First-principles data

## cubic SrTiO3, Al_i defect
DD-RSH-CAM results
shortest Al–O bond length, q = +3: 1.76 angstrom

## rutile (TiO2), Al_i defect
DFT-HSE06 results
remark: this charge state isn't settled
shortest Al–O bond length, q = +3: 1.77 angstrom
shortest Al–O bond length, q = +2: 1.77 angstrom